compound & space group & case & theory & formation energy [eV] \\
\hline
CaNO₂Ta & I4/mcm, no. 140 & neutral vacant N site (Va_N), pure-element reservoirs, 40-atom supercell & r2SCAN & 3.53 \\